First-principles data

According to HSE06 on r²SCAN geometries, the metal with the most spin at an O vacancy holding one H (charge 0; with one electron trapped on metals) in amorphous indium gallium zinc oxide with an atomic ratio of In:Ga:Zn = 1:3:2 (remark: not checked against measurements; a learned potential made the glass; this method's Ga and In couplings were 30 to 70% too small in two measured radicals; the isotropic part lacks core polarization; such forms are almost never the stable ones) has a ⟨A_iso(¹¹⁵In)⟩ over 4 sites where that is In of 4775 MHz, a ¹¹⁵In isotropic hyperfine constant A_iso (lowest of the 4 sites at which that atom is In) of 2916 MHz, a highest ¹¹⁵In Fermi contact hyperfine coupling over 4 sites where the metal in question is In of 6759 MHz and a spread (1σ) of the ¹¹⁵In Fermi contact coupling constant over 4 sites where that is In of 1571 MHz.